Task: estimate the r2SCAN+D3(BJ) result for monoclinic Sb$_3$Se$_4$ [C2/m, #12] (remark: doubtful: the cells may differ in a second way, such as a distortion that only some of them made, so their differences needn't come from the stated change).
Answer: average nearest-neighbour interatomic distance 2.811 angstrom

Q: What does r²SCAN give for the (110) surface of Mg2CuAl [P4mm] (4.2 Å film)?
A: The average nearest-neighbour interatomic distance is 2.609 angstrom, the z$_{max}$ − z$_{min}$ of the slab's atomic positions is 2.677 angstrom and the shortest interatomic distance is 2.434 angstrom.

Task: estimate the GAM result for $\mathrm{Ga_{Zn}}$ in rhombohedral Ir$_3$Zn$_2$ [R$\bar{3}$m, #166] (substitution level 1/14).
Answer: DOS within ~0.4 eV of E$_F$ 0.749 states/eV per atom

Task: estimate the r2SCAN+D3(BJ) result for rhombohedral La$_3$ZnN(11$\bar{2}$0) surface [R$\bar{3}$c, #167] (film 10.6 angstroms in thickness).
Answer: calculated electronic band gap 0.00 eV

Q: What does r²SCAN give for neutral $\mathrm{B_{i}}$ in rhombohedral Hf$_3$Zr$_9$O$_4$ [R32, #155] (32-atom host supercell)?
A: The largest displacement of a host atom is 0.054 angstrom.

Q: What does HISS give for tetragonal PdNi$_2$Al$_3$(101) surface [P4/mmm, #123] (film 8.3 angstroms in thickness) (remark: doubtful: it includes the strain energy of another functional's geometry)?
A: The surface energy σ is 2.24 J/m^2.

Task: estimate the r2SCAN+SOC result for orthorhombic AgCu$_9$(100) surface [Cmmm, #65] (film 5.5 angstroms in thickness) (remark: doubtful: it includes the strain energy of another functional's geometry).
Answer: surface energy σ 1.60 J/m^2

Q: What does r2SCAN+SOC give for trigonal Au$_3$In$_4$Bi$_3$ [P3m1, #156] (remark: doubtful: it includes the strain energy of another functional's geometry)?
A: The formation energy per atom is -0.06 eV per atom.

Task: estimate the BLYP result for W4Mo3CrC8 [Amm2].
Answer: DOS within ~0.4 eV of E$_F$ 0.225 states/eV per atom

Task: estimate the r²SCAN result for a neutral He interstitial in Y8Ru [P-62m] (27-atom cell).
Answer: largest displacement of a host atom 0.554 angstrom

Task: estimate the GGA-PBEsol result for the (0001) surface of hexagonal K3Bi [P63/mmc] (21.7 Å film).
Answer: electron affinity χ 2.21 eV

Task: estimate the r2SCAN+rVV10 result for a neutral C vacancy in Sc8C3N [R-3m] (24-atom cell, from the pure elements) (remark: doubtful: it includes the strain energy of another functional's geometry).
Answer: energy of formation 2.41 eV

Task: estimate the r²SCAN result for rhombohedral Hf$_3$ZrCN$_2$(11$\bar{2}$0) surface [R3m, #160] (film 6.4 angstroms in thickness).
Answer: vacuum work function 3.35 eV

Task: estimate the r2SCAN+rVV10 result for neutral $\mathrm{V_{Zr}}$ (next to 4 S and 2 Se) in a sheet of Zr$_3$S$_2$Se$_4$ (vs. pure elements, 27 atoms/cell).
Answer: energy of formation 7.30 eV

Q: What does HISS give for orthorhombic KCuS(001) surface [Pnma, #62] (film 15.5 angstroms in thickness)?
A: The calculated electronic band gap is 2.81 eV.

Q: What does GGA-PBEsol give for $\mathrm{Rh_{Nb}}$ in fergusonite yttrium niobate [C2/c, #15] (substitution level 1/4)?
A: The net magnetic moment of the simulation cell (spin only) is 2 μB and the largest single-site spin moment (m$_{max}$) is 0.860 μB.

Task: estimate the GGA-PBEsol result for $\mathrm{Zn_{Mn}}$ in cubic HfMn$_4$Al [F$\bar{4}$3m, #216] (substitution level 1/16) (remark: doubtful: the cells may be in different spin or electronic states, so their differences needn't come from the stated change).
Answer: substitution energy 0.45 eV

Task: estimate the GGA-PBEsol result for tetragonal Ba$_2$HfS$_2$Se$_2$(100) surface [I4/mmm, #139] (film 12.3 angstroms in thickness).
Answer: surface energy σ 0.56 J/m^2

Task: estimate the GGA-PBEsol result for tetragonal YTi$_2$Ru$_3$ [P4/mmm, #123].
Answer: incompressibility 185 GPa

Q: What does r²SCAN give for a (10$\bar{1}$0) surface slab of Nb$_2$Co$_3$Sn (~9 Å thick, indexed on the ordered crystal's axes, outermost Co replaced by Ni)?
A: The DOS within ~0.2 eV of E$_F$ is 1.103 states/eV per atom.

Q: What does r²SCAN give for $\mathrm{Te_{Sb}}$ (site 3 of 5) in trigonal Ga$_4$Al$_2$AsSb$_5$ [P3m1, #156] (substitution level 1/20) (remark: doubtful)?
A: The substitution energy is 0.26 eV.

Task: estimate the HSE12s result for orthorhombic Si$_2$GeSn [Imm2, #44].
Answer: DOS within ~0.4 eV of E$_F$ 0.021 states/eV per atom

Q: What does HSE06 give for neutral $\mathrm{V_{F}}$ (next to 2 Y) in orthorhombic NaLiY$_2$F$_8$ [Cmcm, #63] (vs. pure elements, 24 atoms/cell)?
A: The energy of formation is 6.76 eV.

Q: What does MACE-MPA-0 (machine-learned potential) give for TaRh4Al5 [P4/mmm]?
A: The incompressibility is 200 GPa.